Computed values

Compound & Space group & Theory & per-atom electron population of the occupied Au(5d) states & Band center ε_5d − E_VBM of occupied Au states [eV] & per-atom electron population of the occupied F(2p) states & Band center ε_2p − E_VBM of occupied F states [eV] \\
\hline
gold(I) fluoride & I4_1/amd & DFT-r2SCAN & 9.5 & -2.95 & 5.6 & -5.35 \\